First-principles data

gas-phase dissociative electron attachment e⁻ + GeCl2(NCMe) → GeCl(NCMe)⁻ (as loosely held pieces) + Cl, NCMe: acetonitrile by ωB97M-V//ωB97X-D3(BJ) (remark: not checked against measurements) => thermochemical onset at 0 K 2.82 eV
dipolar dissociation (DD) channel e⁻ + SnH$_{2}$Br → H⁻ + [SnHBr]⁺ + e⁻ (gas phase) by r2SCAN-D4//ωB97X-D3(BJ) (remark: not checked against measurements) => thermochemical onset at 0 K 9.81 eV
gas-phase ion-pair formation e⁻ + Ir(Me-amd)(CO)2 → Ir(Me-amd)(CO)⁻ (rearranged) + CO⁺ + e⁻, Me-amd: N,N'-dimethylacetamidinato by B2GP-PLYP-D3(BJ)//ωB97X-D3(BJ) (remark: not checked against measurements) => thermochemical onset at 0 K 15.69 eV
reaction Cu(O$_{2}$CH)(g) + e⁻ → Cu⁺(g) + O$_{2}$CH⁻(g) + e⁻ by B2GP-PLYP-D3(BJ)//ωB97X-D3(BJ) (remark: not checked against measurements) => thermochemical onset at 0 K 7.92 eV
fragmentation of an isolated SiH$_{2}$(OH$_{2}$) molecule into SiH$_{2}$⁻ and H$_{2}$O upon electron attachment by ωB97M-V//ωB97X-D3(BJ) (remark: not checked against measurements) => thermochemical onset at 0 K -0.39 eV
the gas-phase dissociative ionization e⁻ + BHFCl → BHCl + F⁺ + 2 e⁻ by CCSD(T)//ωB97X-D3(BJ) (remark: not checked against measurements) => thermochemical onset at 0 K 24.53 eV
gas-phase dissociative ionization e⁻ + GeH3(OSiMe3) → GeH3 + OSiMe3⁺ (rearranged) + 2 e⁻ by ωB97M-V//ωB97X-D3(BJ) (remark: not checked against measurements) => thermochemical onset at 0 K 10.33 eV
dipolar dissociation (DD) channel e⁻ + AlH$_{2}$(OH) → H⁻ + [AlH(OH)]⁺ + e⁻ (gas phase) by CCSD(T)//ωB97X-D3(BJ) (remark: not checked against measurements) => thermochemical onset at 0 K 9.93 eV
e + SiH$_{2}$FCl → F + SiH$_{2}$Cl+ + 2e (dissociative ionization, gas phase) by ωB97M-V//ωB97X-D3(BJ) (remark: not checked against measurements) => thermochemical onset at 0 K 14.36 eV
electron-attachment-induced cleavage of vapor-phase GaCl$_{3}$(NH$_{3}$) into neutral GaCl$_{2}$(NH$_{3}$) and the atomic chlorine anion by CCSD(T)//ωB97X-D3(BJ) (remark: not checked against measurements) => thermochemical onset at 0 K 1.01 eV
gas-phase dissociative ionization e⁻ + Hf(OMe)3(SMe) → Hf(OMe)2(SMe)⁺ + OCH3 + 2 e⁻ by PBE0-D3(BJ)//ωB97X-D3(BJ) (remark: not checked against measurements) => thermochemical onset at 0 K 11.00 eV
gas-phase dissociative electron attachment e⁻ + SiEt(OMe) → Si(OMe)⁻ + C2H5 by ωB97M-V//ωB97X-D3(BJ) (remark: not checked against measurements) => thermochemical onset at 0 K 2.65 eV
gas-phase dissociative electron attachment e⁻ + SiH(NHtBu) → SiH⁻ + NHtBu by B2GP-PLYP-D3(BJ)//ωB97X-D3(BJ) (remark: not checked against measurements) => thermochemical onset at 0 K 3.17 eV
fragmentation of an isolated C$_{2}$F$_{5}$Br molecule into CF$_{2}$Br⁻ and CF$_{3}$ upon electron attachment, parent molecule: bromopentafluoroethane by CCSD(T)//ωB97X-D3(BJ) (remark: not checked against measurements) => thermochemical onset at 0 K 1.68 eV
gas-phase dissociative electron attachment e⁻ + Ge(allyl)Cl3 → Ge(allyl)Cl2⁻ + Cl by B2GP-PLYP-D3(BJ)//ωB97X-D3(BJ) (remark: not checked against measurements) => thermochemical onset at 0 K 0.93 eV
the gas-phase ion-pair formation e⁻ + SO2Cl → SO2⁺ + Cl⁻ + e⁻ by CCSD(T)//ωB97X-D3(BJ) (remark: not checked against measurements) => thermochemical onset at 0 K 9.11 eV
gas-phase dissociative ionization e⁻ + AcOnBu → CH3CH2CH2CH2O⁺ (rearranged) + CH3CO + 2 e⁻, parent molecule: butyl acetate by B2GP-PLYP-D3(BJ)//ωB97X-D3(BJ) (remark: this method's mean absolute error is over its lab check's limit) => thermochemical onset at 0 K 10.22 eV
gas-phase dissociative electron attachment e⁻ + Rh(allyl)2 → Rh(allyl)⁻ + allyl by PBE0-D3(BJ)//ωB97X-D3(BJ) (remark: not checked against measurements) => thermochemical onset at 0 K 2.26 eV
gas-phase dissociative electron attachment e⁻ + SiMe2(OSiMe3) → SiMe(OSiMe3)⁻ + CH3 by PBE0-D3(BJ)//ωB97X-D3(BJ) (remark: not checked against measurements) => thermochemical onset at 0 K 2.13 eV
e + SbH$_{2}$I → I + SbH$_{2}$+ + 2e (dissociative ionization, gas phase) by r2SCAN-D4//ωB97X-D3(BJ) (remark: not checked against measurements) => thermochemical onset at 0 K 10.96 eV
gas-phase EI fragmentation CF$_{3}$CH=CHF + e⁻ → [CF$_{3}$CHCH]⁺ + F + 2e⁻, parent molecule: (E)-1,3,3,3-tetrafluoropropene by PBE0-D3(BJ)//ωB97X-D3(BJ) => thermochemical onset at 0 K 14.58 eV
H⁺ + In + 2e⁻ channel in the electron ionization of gas-phase InH by CCSD(T)//ωB97X-D3(BJ) (remark: not checked against measurements) => thermochemical onset at 0 K 16.06 eV
the gas-phase ion-pair formation e⁻ + RuCl2(CO)4 → RuCl(CO)4⁺ + Cl⁻ + e⁻ by ωB97M-V//ωB97X-D3(BJ) (remark: not checked against measurements) => thermochemical onset at 0 K 7.13 eV
gas-phase dissociative ionization e⁻ + Zn(OEt)2 → Zn(OEt) + OEt⁺ (rearranged) + 2 e⁻ by B2GP-PLYP-D3(BJ)//ωB97X-D3(BJ) (remark: not checked against measurements) => thermochemical onset at 0 K 9.85 eV
gas-phase dissociative electron attachment e⁻ + Zn(NHtBu)2 → Zn(NHtBu)⁻ + NHtBu by PBE0-D3(BJ)//ωB97X-D3(BJ) (remark: not checked against measurements) => thermochemical onset at 0 K 2.05 eV
gas-phase electron-impact dissociative ionization e + MoCl$_{4}$(OH) → MoCl$_{4}$⁺ + OH + 2e by PBE0-D3(BJ)//ωB97X-D3(BJ) (remark: not checked against measurements) => thermochemical onset at 0 K 11.23 eV
the gas-phase ion-pair formation e⁻ + SiH3(tBu) → SiH2(tBu)⁺ + H⁻ + e⁻ by B2GP-PLYP-D3(BJ)//ωB97X-D3(BJ) (remark: not checked against measurements) => thermochemical onset at 0 K 10.19 eV
gas-phase dissociative electron attachment e⁻ + Se(vinyl)Cl → Se(vinyl)⁻ + Cl by r2SCAN-D4//ωB97X-D3(BJ) (remark: not checked against measurements) => thermochemical onset at 0 K 0.52 eV
gas-phase dissociative ionization e⁻ + Nb(NtBu) → Nb + NtBu⁺ (rearranged) + 2 e⁻ by B2GP-PLYP-D3(BJ)//ωB97X-D3(BJ) (remark: not checked against measurements) => thermochemical onset at 0 K 11.60 eV
gas-phase dissociative ionization e⁻ + c-C5F10 → C5F9⁺ (SMILES F[C]1C(F)(F)C(F)(F)C(F)(F)C1(F)F) + F + 2 e⁻, parent molecule: decafluorocyclopentane by ωB97M-V//ωB97X-D3(BJ) => thermochemical onset at 0 K 14.80 eV
gas-phase ion-pair formation e⁻ + Sn(allyl) → Sn⁺ + allyl⁻ + e⁻ by ωB97M-V//ωB97X-D3(BJ) (remark: not checked against measurements) => thermochemical onset at 0 K 8.55 eV
electron-induced heterolysis of gas-phase Se(SiH$_{3}$) into the Se anion and the SiH$_{3}$ cation by ωB97M-V//ωB97X-D3(BJ) (remark: not checked against measurements) => thermochemical onset at 0 K 9.18 eV